{"compound": "reaction Co(CO)3(NO)(g) + 2 SiH3CH3(g) → CoSi2(s) + HCN(g) + 4 CO(g) + 11/2 H2(g)", "method": "ωB97M-V with measured sublimation enthalpies and rev-vdW-DF2's formation energy of the solid", "remark": "this method missed its lab check", "reaction enthalpy at 298 K [eV]": -0.56}
{"compound": "reaction Rh(acac)(cod)(g) + 1/18 (CH3)3CNH2(g) → Rh(s) + 25/18 CH3CCH(g) + CH2CO(g) + 3 C2H4(g) + 1/18 HCN(g) + CO(g)", "system": "acac: acetylacetonate, cod: 1,5-cyclooctadiene", "method": "ωB97M-V with measured sublimation enthalpies", "remark": "this method missed its lab check", "reaction enthalpy at 298 K [eV]": 5.37}
{"compound": "reaction 3 MoCl4(g) + 7/2 SiH2I2(g) → Mo3Si(s) + 5/2 SiCl2(g) + 7 HCl(g) + 7 I(g)", "method": "ωB97M(2) with measured sublimation enthalpies and rev-vdW-DF2's formation energy of the solid", "remark": "the same calculation in ωB97M-V missed its lab check", "reaction enthalpy at 298 K [eV]": 9.83}
{"compound": "reaction Mo(acac)3(g) + 1/4 Al(CH3)3(g) → Mo(s) + 1/4 Al(acac)(CH3)2(g) + 5/2 CH3CHCHC(CH3)O(g) + 3/2 CO2(g)", "system": "acac: acetylacetonate", "method": "ωB97M-V with measured sublimation enthalpies", "remark": "this method missed its lab check", "reaction enthalpy at 298 K [eV]": 0.93}
{"compound": "reaction Ni(iPr-amd)2(g) + 4 SiH2I2(g) → NiSi2(s) + 2 CH3CH(CH3)NC(CH3)NC(CH3)CH3(g) + 2 SiI4(g) + 5 H2(g)", "system": "iPr-amd: N,N'-diisopropylacetamidinate", "method": "ωB97M-V with measured sublimation enthalpies and rev-vdW-DF2's formation energy of the solid", "remark": "this method missed its lab check", "reaction enthalpy at 298 K [eV]": -0.64}
{"compound": "reaction 3 [AlH(CH3)2]2(g) + 1/2 [ScCl3]2(g) → Al3Sc(s) + 3 Al(CH3)2Cl(g) + 6 CH4(g)", "method": "ωB97M(2) with measured sublimation enthalpies and rev-vdW-DF2's formation energy of the solid", "remark": "the same calculation in ωB97M-V missed its lab check", "reaction enthalpy at 298 K [eV]": -1.90}
{"compound": "reaction Ir(MeCp)(cod)(g) + 9/2 CH3CH2OH(g) → Ir(s) + 9/2 CH3CHO(g) + 7 C2H4(g)", "system": "cod: 1,5-cyclooctadiene", "method": "ωB97M(2) with measured sublimation enthalpies", "remark": "the same calculation in ωB97M-V missed its lab check", "reaction enthalpy at 298 K [eV]": 6.22}
{"compound": "reaction TaCp(CO)4(g) + 2 SiH4(g) → TaSi2(s) + 5/3 CH3CHCH2(g) + 4 CO(g) + 3/2 H2(g)", "method": "CCSD(T) with measured sublimation enthalpies and rev-vdW-DF2's formation energy of the solid", "reaction enthalpy at 298 K [eV]": -0.67}
{"compound": "reaction 13/3 Al(CH3)3(g) + TiF4(g) → Al3Ti(s) + 4/3 AlF3(g) + 13/2 C2H6(g)", "method": "ωB97M(2) with measured sublimation enthalpies and rev-vdW-DF2's formation energy of the solid", "remark": "the same calculation in ωB97M-V missed its lab check", "reaction enthalpy at 298 K [eV]": -4.60}
{"compound": "reaction NiCp2(g) + 2 SiH3Cl(g) → NiSi(s) + 2 CpH(g) + SiCl2(g) + 2 H2(g)", "method": "ωB97M-V with measured sublimation enthalpies and rev-vdW-DF2's formation energy of the solid", "remark": "this method missed its lab check", "reaction enthalpy at 298 K [eV]": -0.57}
{"compound": "reaction TiCl4(g) + 7/2 [AlH(CH3)2]2(g) → TiAl2(s) + 4 Al(CH3)2Cl(g) + AlH2(CH3)(g) + 5 CH4(g)", "method": "ωB97M(2) with measured sublimation enthalpies and rev-vdW-DF2's formation energy of the solid", "remark": "the same calculation in ωB97M-V missed its lab check", "reaction enthalpy at 298 K [eV]": -1.89}
{"compound": "the reaction Ru(tmm)(CO)3(g) + 3 H2(g) → Ru(s) + C2H4(g) + 3 CO(g) + 2 CH4(g)", "system": "tmm: trimethylenemethane", "method": "ωB97M(2) with measured sublimation enthalpies", "remark": "the same calculation in ωB97M-V missed its lab check", "reaction enthalpy at 298 K [eV]": -0.07}
{"compound": "reaction RhH(PF3)4(g) + 2 SiH3Cl(g) → RhSi(s) + 4 PF3(g) + SiCl2(g) + 7/2 H2(g)", "method": "CCSD(T) with measured sublimation enthalpies and rev-vdW-DF2's formation energy of the solid", "reaction enthalpy at 298 K [eV]": 1.48}
{"compound": "reaction Ni(tmeda)Cl2(g) + 5/2 AlH(CH3)2(g) → NiAl(s) + 5/6 Al(CH3)3(g) + 2/3 AlCl3(g) + tmeda(g) + 5/2 CH4(g)", "system": "tmeda: tetramethylethylenediamine", "method": "ωB97M(2) with measured sublimation enthalpies and rev-vdW-DF2's formation energy of the solid", "remark": "the same calculation in ωB97M-V missed its lab check", "reaction enthalpy at 298 K [eV]": -4.41}
{"compound": "reaction Co(Me-amd)2(g) + AlI3(g) → CoAl(s) + 2 CH3CN(g) + 2 HCN(g) + H2(g) + 3/2 I2(g) + 2 CH4(g)", "system": "Me-amd: N,N'-dimethylacetamidinate", "method": "ωB97M(2) with measured sublimation enthalpies and rev-vdW-DF2's formation energy of the solid", "remark": "the same calculation in ωB97M-V missed its lab check", "reaction enthalpy at 298 K [eV]": 3.33}
{"compound": "reaction [RuCl2(CO)3]2(g) + 10 SiH3Cl(g) → Ru2Si3(s) + 7 SiCl2(g) + 6 CO(g) + 15 H2(g)", "method": "CCSD(T) with measured sublimation enthalpies and rev-vdW-DF2's formation energy of the solid", "reaction enthalpy at 298 K [eV]": 7.62}
{"compound": "reaction 3 Ir(acac)3(g) + 10 SiH2I2(g) → Ir3Si5(s) + 5 SiI4(g) + 9/2 CH3CHCH2(g) + 9 CH2CO(g) + 9/2 C2H4(g) + 9/2 CO2(g) + 10 H2(g)", "system": "acac: acetylacetonate", "method": "ωB97M(2) with measured sublimation enthalpies and rev-vdW-DF2's formation energy of the solid", "remark": "the same calculation in ωB97M-V missed its lab check", "reaction enthalpy at 298 K [eV]": 9.79}
{"compound": "reaction Ti(CH3CH(CH3)O)4(g) + Al(C2H5)3(g) → TiAl(s) + 2 CH3CH2CH3(g) + 2 CH3CHCH2(g) + C2H4(g) + 4 CO(g) + 11/2 H2(g)", "method": "ωB97M(2) with measured sublimation enthalpies and rev-vdW-DF2's formation energy of the solid", "remark": "the same calculation in ωB97M-V missed its lab check", "reaction enthalpy at 298 K [eV]": 9.69}
{"compound": "reaction of gaseous NbF5 with 13/4 Si3H8(g) to give solid NbSi2, 5/4 SiF4(g) and 13/2 SiH4(g)", "method": "ωB97M-V with measured sublimation enthalpies and rev-vdW-DF2's formation energy of the solid", "remark": "this method missed its lab check", "reaction enthalpy at 298 K [eV]": -5.89}
{"compound": "reaction AlI3(g) + 1/4 [CuCl]4(g) → Cu(s) + AlClI2(g) + 1/2 I2(g)", "method": "ωB97M-V with measured sublimation enthalpies", "remark": "this method missed its lab check", "reaction enthalpy at 298 K [eV]": 0.01}
{"compound": "reaction Pt(PF3)4(g) + SiH3N(CH3)2(g) → PtSi(s) + HN(CH3)2(g) + 4 PF3(g) + H2(g)", "method": "CCSD(T) with measured sublimation enthalpies and rev-vdW-DF2's formation energy of the solid", "reaction enthalpy at 298 K [eV]": 0.45}
{"compound": "reaction [AlH(CH3)2]2(g) + 1/2 [NiCl2]2(g) → Ni(s) + Al(CH3)3(g) + Al(CH3)Cl2(g) + H2(g)", "method": "ωB97M-V with measured sublimation enthalpies", "remark": "this method missed its lab check", "reaction enthalpy at 298 K [eV]": -2.24}
{"compound": "reaction 3 Rh(CH2CHCH2)(CO)2(g) + 4 SiH3N(CH3)2(g) → Rh3Si4(s) + 3 CH3CHCH2(g) + 4 HN(CH3)2(g) + 6 CO(g) + 5/2 H2(g)", "method": "ωB97M-V with measured sublimation enthalpies and rev-vdW-DF2's formation energy of the solid", "remark": "this method missed its lab check", "reaction enthalpy at 298 K [eV]": -5.51}
{"compound": "deposition of WSi2(s) from W(CO)6(g) and 2 SiH4(g), releasing 6 CO(g) and 4 H2(g)", "method": "ωB97M(2) with measured sublimation enthalpies and rev-vdW-DF2's formation energy of the solid", "remark": "the same calculation in ωB97M-V missed its lab check", "reaction enthalpy at 298 K [eV]": 2.09}